Computed values

formula & functional & remark & clamped-ion inverse interface capacitance [m²/F] & interface contribution to EOT (frozen ions) [Å] \\
\hline
RuAl(100) (Pm3̄m) covered by SrZrO₃(010) (Pnma) & r2SCAN+rVV10 & an idealized interface; this method failed its lab check & -2.0 & -0.7 \\
WC(101̄0) (P6̄m2) covered by LaYO₃(100) (Pnma) & r2SCAN+rVV10 & an idealized interface; this method failed its lab check & 0.7 & 0.2 \\